HfNb₄Zr [F4̄3m, no. 216] by PET-OMat-S (machine-learned potential) (remark: without LO-TO splitting) => highest phonon wavenumber at q = 0 (without LO–TO splitting) 286 1/cm
tetragonal Br₆K₂Sn [P4/mnc, no. 128], under biaxial strain of -2.4% in the (001) plane by PBE+D3 => E_strain 2.354 meV/atom, mean in-plane stress σ∥ (positive = tensile) -0.488 GPa
Ge₃O₈Sn [Cmmm, no. 65], uniaxial ε_[010] = +2.4%, ε⊥ = 0 by PET-OMat-S (machine-learned potential) => E_strain 6.803 meV/atom, tension-positive uniaxial stress 8.322 GPa
LiCaMg2 [P4/mmm], +3.6% biaxial strain in the (001) plane by DFT (PBEsol) => mean atomic volume 26.2 Å³ per atom